Mo(110) slab with a p(2×1) array of O adatoms in threefold-coordinated hollows (½ monolayer), O atom (bonded to S) of intact adsorbed MeSO3H, surface coverage 0.89 nm⁻² / RPBE ΔSCF on r2SCAN+rVV10 geometries (remark: not checked against measurements; at best metastable, as a reacted form is lower) / core-level O 1s binding-energy shift (relative to O bonded to S in gaseous MeSO3H, after adding the adsorbate-free surface's work function): -1.16 eV
a-In-Zn-O (cation ratio In:Zn = 1:1), O atom (of a hydroxyl; neighbours In at 2.15 Å (which has 6 O), In at 2.24 Å (5 O), In at 2.36 Å (6 O); H at 1.065 Å; 1.06 Å from the defect) at interstitial H (charge +1; as a hydroxyl; nearest metals In at 2.6 Å, In at 2.6 Å, In at 2.7 Å, In at 2.8 Å and In at 2.8 Å) / HSE06 ΔSCF on r2SCAN geometries (remark: a learned potential made the glass; includes a lasting rearrangement of the glass; without the cell's charged background, about 0.2 eV higher per unit of positive charge) / O 1s core-level shift (CLS) from the mean O binding energy in the pristine film: 1.13 eV
amorphous InGaZnO4 of low density (5.53 g/cm³), O atom (neighbours Ga at 1.81 Å (which has 5 O), Zn at 1.93 Å (4 O), Zn at 1.96 Å (4 O); 3.48 Å from the defect) at an O vacancy holding one H (charge +1; as H on metal; the missing O was bonded to 1 Ga and 3 Zn; nearest metals Ga at 1.9 Å, Zn at 2.1 Å, Zn at 2.7 Å, Zn at 3.3 Å and Zn at 3.4 Å) / LAK ΔSCF on r2SCAN geometries (remark: not checked against measurements; a learned potential made the glass; without the cell's charged background, about 0.2 eV higher per unit of positive charge) / O 1s core-level shift (CLS) from the mean O binding energy in the pristine film: -0.82 eV
SiO2-covered Si(001) (model #3), O atom (bonded to 2 Si at 1.62 to 1.65 Å with an angle of 132°; 3.1 Å from the defect's centre; 1.5 Å into the amorphous SiO2 from the interface) at a Si dangling bond (backed by three Si, a centre of the Pb family) (charge 0; spin moment 1 μB; 0.9 Å into the Si from the interface) in a stack / r2SCAN ΔSCF on HSE06 geometries (remark: atoms' shifts narrowly missed their lab check; one small model of the interface; the mean of any spin-split line) / XPS binding-energy shift of O 1s from the same atom's defect-free value: -0.03 eV
orthorhombic Hf0.5Zr0.5O2(100) on amorphous SiO2, O atom (bonded to 1 Si at 1.69 Å, 1 Zr at 2.17 Å and 1 Hf at 2.24 Å; 3.7 Å from the defect's centre; 1.2 Å into the orthorhombic Hf0.5Zr0.5O2 from the interface) at an O vacancy (charge +2; 2.1 Å into the amorphous SiO2 from the interface) in a stack / r2SCAN ΔSCF on HSE06 geometries (remark: atoms' shifts narrowly missed their lab check; one small model of the interface; the alloy is an ordered stand-in; includes a wider rearrangement of the stack) / XPS binding-energy shift of O 1s from the same atom's defect-free value: 0.94 eV
4H-SiC (space group P6_3mc, No. 186), O–O defect pair (OC–OC), 4H polytype, charge +2, on the C site with 4 Si at 1.88 to 1.90 Å, atom: O with 3 Si at 1.85 to 1.86 Å, part of the defect / r2SCAN ΔSCF (remark: such values missed their lab check) / O 1s core-level binding energy shift relative to substitutional O on the C site in charge state +2: -0.38 eV / initial-state contribution to the O 1s core-level shift relative to substitutional O on the C site in charge state +2: -0.87 eV / final-state relaxation contribution to the O 1s BE shift (reference: O on the C sublattice at charge +2): 0.49 eV
alpha-Al2O3 (space group R-3c), interstitial H next to interstitial H, charge +2, atom: O with 1 H at 0.99 Å and 3 Al at 1.90 to 2.03 Å, 1.0 Å from the defect / HSE06 ΔSCF on r2SCAN geometries (remark: such values missed their lab check) / ΔBE(O 1s) vs. defect-free bulk: 2.48 eV
clean Pt(111), O atom (in O3Ru; bonded to Ru, and to Pt of the surface; one of 2 alike) of the adsorbed product of the step RuO4 → RuO3* + O*, surface coverage 0.94 nm⁻² / RPBE ΔSCF on r2SCAN+rVV10 geometries (remark: not checked against measurements; the program warned about the relaxation's electronic state; the product may have lower forms) / O 1s binding energy shift relative to O bonded to Ru in gas-phase RuO4 (work function of the adsorbate-free surface added): -3.74 eV
amorphous phase of In-Ga-Zn-O with 4:2:3 cation stoichiometry, O atom (neighbours In at 2.07 Å (which has 5 O), In at 2.09 Å (4 O), In at 2.20 Å (6 O); 2.55 Å from the defect) at an O vacancy holding one H (charge +1; as H on metal; the missing O was bonded to 3 In; nearest metals In at 2.1 Å, In at 2.2 Å, In at 2.4 Å, In at 3.1 Å and In at 3.2 Å) / HSE06 ΔSCF on r2SCAN geometries (remark: not checked against measurements; a learned potential made the glass; without the cell's charged background, about 0.2 eV higher per unit of positive charge) / O 1s core-level shift (CLS) from the mean O binding energy in the pristine film: -0.10 eV
amorphous In-Ga-Zn oxide (In:Ga:Zn = 1:3:2), O atom (of those within 4 Å) whose 1s level changes most at an O vacancy holding one H (charge +1) / LAK ΔSCF on r2SCAN geometries (remark: not checked against measurements; a learned potential made the glass; without the cell's charged background, about 0.2 eV higher per unit of positive charge) / O 1s XPS binding-energy shift from the element's mean in the defect-free film (17-site average): 0.41 eV / minimum ΔEB(O 1s) over 17 sites, referenced to the mean for O in the defect-free film: -0.57 eV / O 1s chemical shift with respect to the average O 1s binding energy in the defect-free film, highest of 17 sites: 1.15 eV / relative O 1s binding energy (O mean in the defect-free film set to zero), mean across the 5 sites with 2 Ga + 1 Zn coordination: 0.15 eV / O 1s ⟨ΔEb⟩ over the 3 sites with bonds to 3 Ga (zero at the mean O binding energy of the film without defects): 0.67 eV
amorphous In-Ga-Zn oxide (In:Ga:Zn = 10:1:1), O atom (neighbours In at 2.09 Å (which has 5 O), In at 2.15 Å (5 O), In at 2.31 Å (5 O), In at 2.51 Å (5 O); 2.47 Å from the defect) at an O vacancy (charge +2; the missing O was bonded to 4 In; nearest metals In at 2.2 Å, In at 2.5 Å, In at 2.6 Å, In at 2.6 Å and In at 3.7 Å) / LAK ΔSCF on r2SCAN geometries (remark: not checked against measurements; a learned potential made the glass; without the cell's charged background, about 0.2 eV higher per unit of positive charge) / O 1s core-level shift (CLS) from the mean O binding energy in the pristine film: 0.54 eV
a-ZrO2-coated a-SiO2, O atom (bonded to 3 Zr at 2.08 to 2.11 Å; 4.3 Å into the amorphous ZrO2 from the interface) in a stack / PBEsol ΔSCF on HSE06 geometries (remark: atoms' shifts narrowly missed their lab check; one small model of the interface) / O 1s binding energy shift relative to the average inside the amorphous ZrO2: -0.38 eV / initial-state contribution to the O 1s core-level shift relative to the mean line inside the amorphous ZrO2: -0.35 eV / final-state screening component of the O 1s XPS shift from the mean line in the bulk-like region of the amorphous ZrO2: -0.03 eV
monoclinic HfO2(001) on amorphous SiO2, O atom (bonded to 4 Hf at 2.07 to 2.79 Å; 1.9 Å from the defect's centre; 2.2 Å into the monoclinic HfO2 from the interface) at an O vacancy (charge +2; 1.5 Å into the monoclinic HfO2 from the interface) in a stack / HSE06 ΔSCF (remark: atoms' shifts narrowly missed their lab check; one small model of the interface) / O 1s core-level shift relative to the mean binding energy inside the defect-free monoclinic HfO2: 1.27 eV
HfO2/nitrided SiO2/Si(001), O atom (bonded to 2 Si at 1.65 to 1.69 Å with an angle of 153°; 2.8 Å from the defect's centre; 1.0 Å into the amorphous SiO2 from the Si/SiO2 interface at the channel's upper face) at a Si dangling bond (backed by three Si) (charge +1; 1.3 Å into the Si from the Si/SiO2 interface at the channel's upper face) in a stack / HSE06 ΔSCF (remark: atoms' shifts narrowly missed their lab check; one small model of the interface) / XPS binding-energy shift of O 1s from the same atom's defect-free value: 0.38 eV
amorphous SiO2 on amorphous InGaZnO4, O atom (bonded to 1 Sn at 1.92 Å and 2 In at 2.15 to 2.18 Å; bonded to the added Sn; 1.1 Å into the amorphous InGaZnO4 from the interface) at Sn on Ga's site with added H (charge +2; 3.1 Å into the amorphous InGaZnO4 from the interface) in a stack / HSE06 ΔSCF (remark: atoms' shifts narrowly missed their lab check; one small model of the interface) / XPS binding-energy shift of O 1s from the same atom's defect-free value: 1.04 eV
amorphous phase of In-Ga-Zn-O with 3:1:2 cation stoichiometry, O atom (neighbours Ga at 1.82 Å (which has 4 O), In at 2.11 Å (5 O), Zn at 2.18 Å (4 O), In at 2.22 Å (6 O); 1.58 Å from the defect) at an O vacancy (charge +2; the missing O was bonded to 1 In, 2 Ga and 1 Zn; nearest metals Zn at 2.0 Å, In at 2.1 Å, Ga at 2.2 Å, Ga at 2.3 Å and In at 3.7 Å) / HSE06 ΔSCF on r2SCAN geometries (remark: not checked against measurements; a learned potential made the glass; includes a lasting rearrangement of the glass; without the cell's charged background, about 0.2 eV higher per unit of positive charge) / O 1s core-level shift (CLS) from the mean O binding energy in the pristine film: 0.73 eV